First-principles data

According to r2SCAN, Ag$_2$MgGeSe$_4$ in I$\bar{4}$2m, no. 121 has a calculated density of 5.038 g/cc, an average nearest-neighbor distance of 2.476 Å, a unit cell dimension a of 5.824 Å, a lattice parameter c of 12.21 Å and an average nearest-neighbor distance at the 4-coordinate Ge site of 2.384 Å.